Computed values

formula  symmetry  theory  result
Tl2CdMoF6  Fm-3m  r²SCAN+U  saturation magnetic polarisation Js 0.21 T; spin polarisation at the Fermi level -7 %
Y6Bi3TeSe2  C2/m  r²SCAN+rVV10  calculated energy gap 0.00 eV
TlBi3O4Cl2  Amm2  r²SCAN+rVV10  electron effective mass along b 0.30 m_e; conduction-band effective mass along a 0.31 m_e; electron effective mass me* along the c direction 0.66 m_e
CoRh3  P-6m2  r2SCAN  shortest Co–Rh bond length 2.56 Å; minimum Rh–Rh interatomic distance 2.67 Å